Computed values

crystal	space group	system	functional	remark	result	experiment
Y$_6$AsSe$_5$	C2/m	neutral $\mathrm{As_{Se}}$ defect (site 2 of 3), 36-atom supercell, elemental reference states	MACE-MPA-0 (machine-learned potential)	-	formation energy 0.15 eV	-
SnO	P2$_1$2$_1$2$_1$	(010) face, 8.2 Å thick	HSE	-	calculated smallest direct gap 2.366 eV	bulk SnO (P4/nmm): smallest direct gap = 2.5 eV
Na$_2$HSI	P2$_1$/m	-	GW (G₀W₀@r2SCAN)	-	calculated widest gap near the Fermi level 5.810 eV; calculated gap between filled and empty levels 5.810 eV	-
Rh$_7$Ir$_2$	P$\bar{3}$1m	$\mathrm{Pt_{Ir}}$ defect, 1 in every 6 substituted	HSE	doubtful: it includes the strain energy of another functional's geometry	substitution energy 0.10 eV	-
CoPt3	Pm-3m	Ta substituting for Co, 1 in 8	r²SCAN	doubtful	density of states within about 0.4 eV of the Fermi level 0.771 states/eV per atom; net spin moment of the cell 21.2 μB	-
Pd$_3$V	Pm$\bar{3}$m	$\mathrm{Bi_{V}}$ defect, 1 in every 8 substituted	AM05	not the ground state; doubtful: it includes the strain energy of another functional's geometry	substitution energy 0.30 eV	-
MnUBa$_2$S$_2$O$_4$	I4/mmm	-	r2SCANh	-	magnetic moment 0.50 μB per atom	-
AlAu	Pnma	$\mathrm{Tl_{Al}}$ defect, 25% Tl doping	PBEsol+D3(BJ)	-	density of states within about 0.4 eV of the Fermi level 0.266 states/eV per atom	-
wurtzite GaAs	-	$\mathrm{S_{As}}$ defect, 1 in every 24 substituted	MACE-MPA-0 (machine-learned potential)	-	substitution energy -0.23 eV	-
Rh$_8$Ru	I4/mmm	(100) face, 16.0 Å thick	WC	-	density of states within about 0.2 eV of the Fermi level 1.326 states/eV per atom	-
ordered LaGa$_{0.5}$Al$_{2.5}$	Amm2	(010) face, 9.9 Å thick	HSE	-	calculated band gap 0.00 eV	-
SrIr2O6	P-31m	Fe substituting for Ir, 1 in 6	GGA-PBEsol	doubtful: two programs disagree under PBEsol	net spin moment of the cell 4.606 μB	-